Zn at the Σ5 (310)[001] symmetric tilt grain boundary in bcc Mo, substituting on the most open Mo site, one solute atom per 0.78 nm² by r²SCAN (remark: this method missed its lab check) → E_seg vs. substitutional solute in bulk Mo (E_seg < 0: segregation favored) -0.15 eV
β-Ga2O3 (space group C2/m), interstitial Li, charge +1 by r²SCAN → shortest Li–Ga interatomic distance 2.31 Å, k_stretch(Li–Ga) for the nearest Ga 4.6 eV/Å², separation of lithium from its 2nd nearest neighbouring gallium atom 2.38 Å, k_stretch(Li–Ga) for the 2nd closest Ga atom to Li 4.0 eV/Å²
a-SiO2 with a surface OH coverage of 4.1 per nm², reaction O-H* + Mo(cht)(CO)3 → O-Mo(CO)3(cht·H)* (Mo(cht)(CO)3 = tricarbonyl(cycloheptatriene)molybdenum) at a full inhibitor layer of trimethoxy(propyl)silane (bound by Si(nPr)(OMe)3 + H* → SiC5H13O2* + CH4O; 2.8 per nm²), 1.45 nm² cell by HSE06-D3(BJ)//r2SCAN+rVV10 (remark: not checked against measurements; from a constrained structure, not a true saddle; one patch of a glass that a learned potential made; the slab has a lower form) → transition-state energy referenced to the reactants at infinite separation 2.51 eV, energy barrier with respect to the adsorbed state 3.14 eV, change in transition-state energy on inhibition, inhibited minus uninhibited, most favourable site on each surface 2.54 eV
gaseous AlCpCl2, name: dichloro(cyclopentadienyl)aluminium by r2SCAN-D4//ωB97X-D3(BJ) (remark: not checked against measurements) → vertical IP 9.05 eV, adiabatic ionization potential 8.72 eV, electron affinity (adiabatic, anion rearranged) 0.86 eV, vertical detachment energy of the rearranged anion 2.66 eV